DFT results

At the r²SCAN level, a Zn atom (bonded to 4 O; 3.98 Å from the defect) at interstitial H (charge -1; as H on metal; nearest metals Ga at 1.7 Å, Ga at 1.7 Å, Ga at 2.8 Å, Ga at 3.1 Å and Zn at 3.3 Å) in amorphous indium gallium zinc oxide with an atomic ratio of In:Ga:Zn = 2:1:1 (remark: not checked against measurements; a learned potential made the glass; usually not the lowest form at this charge; without the cell's charged background, about 0.2 eV higher per unit of positive charge; with the core hole its sign may differ) shows an initial-state Zn 1s core-level shift (CLS) from the mean Zn binding energy in the defect-free film of -0.20 eV and a Zn 1s binding energy shift without final-state effects, relative to the same atom in the absence of the defect of 0.03 eV. At the r²SCAN level, a Zn atom (neighbours O at 1.91, 2.05, 2.05 and 2.07 Å; nearest metal Ga at 2.68 Å; 2.16 Å from the defect) at an O vacancy (charge +2; the missing O was bonded to 4 Zn; nearest metals Zn at 2.0 Å, Zn at 2.1 Å, Zn at 2.2 Å, Zn at 2.8 Å and Zn at 3.3 Å) in amorphous indium gallium zinc oxide with an atomic ratio of In:Ga:Zn = 1:1:4 (remark: not checked against measurements; a learned potential made the glass; without the cell's charged background, about 0.2 eV higher per unit of positive charge; with the core hole its sign may differ) shows an initial-state Zn 1s core-level shift (CLS) from the mean Zn binding energy in the defect-free film of 0.46 eV and a Zn 1s binding energy shift without final-state effects, relative to the same atom in the absence of the defect of 0.64 eV.